DFT results

r2SCAN run on zinc-blende AlAs (space group F-43m, cubic), substitutional Sb impurity at the Al site finished: nearest-neighbor Sb-As distance (charge state 0) = 2.68 Å, antimony displacement from the lattice site in the 0 charge state = 0.52 Å